First-principles data

According to ωB97M-V/SMD//B3LYP-D4, the aqueous cleavage of the Si-Si bond of SiF-Si under the dimer of a nine-atom cage cut from Si(100) and capped with H (a cluster model of silicon) by F⁻ (1 M etchant, 3 more waters treated explicitly, associative channel) (remark: this method missed its lab check; no saddle was found, so a constrained structure stands in for it) has an electronic energy of the second transition state relative to the separated reactants (Si-Si breaks) of -9.1 kJ/mol and an electronic energy of the third transition state relative to the separated reactants (Si-O forms) of 0.2 kJ/mol.